Calculated properties

Formula & Case & Method & Zirconium–chlorine bond length [Å] & Shortest Zr–OH2 bond length [Å] & Maximum Zr–O distance to coordinated water [Å] \\
\hline
[ZrCl2(H2O)6]²⁺(aq) & DD-8 geometry, singlet & B3LYP-D4/C-PCM with no outer waters & 2.474 & 2.241 & 2.333 \\